First-principles data

Na2CuO2 [Immm] by r2SCAN -> maximum on-site magnetic moment 0.60 μ_B, magnetization 0.00 T, min(E_non-FM) − E_FM -13 meV per magnetic atom
rhombohedral Ca2Ni7 [R-3m, #166] by r2SCAN (remark: the magnetic order is undecided) -> maximum on-site magnetic moment 0.61 μ_B, magnetization 0.28 T, absolute DOS spin polarization at E_F 56 %, min(E_non-FM) − E_FM 4 meV per magnetic atom
CsCl-type TiCo by r2SCAN -> maximum on-site magnetic moment 1.40 μ_B, magnetization 0.39 T, absolute DOS spin polarization at E_F 66 %, min(E_non-FM) − E_FM 84 meV per magnetic atom
triclinic Ir7WN16 [P1, #1] by r2SCAN -> maximum on-site magnetic moment 0.58 μ_B, magnetization 0.10 T
Ca8La8Fe8Sn7SbO48 [P1] by r²SCAN+U (remark: the magnetic order is undecided) -> maximum on-site magnetic moment 4.01 μ_B, magnetization 0.01 T, min(E_non-FM) − E_FM -18 meV per magnetic atom
triclinic LiMn2O3 [P1, #1] by r²SCAN+U -> maximum on-site magnetic moment 4.13 μ_B, magnetization 0.00 T, min(E_non-FM) − E_FM -44 meV per magnetic atom
rhombohedral Ti8Sb [R-3, #148] by r2SCAN -> maximum on-site magnetic moment 1.03 μ_B, magnetization 0.48 T, absolute DOS spin polarization at E_F 14 %
monoclinic CrSbSe4 [P2/m, #10] by r²SCAN+rVV10 (remark: the magnetic order is undecided) -> maximum on-site magnetic moment 2.80 μ_B, magnetization 0.00 T, absolute DOS spin polarization at E_F 0.00 %, min(E_non-FM) − E_FM -3 meV per magnetic atom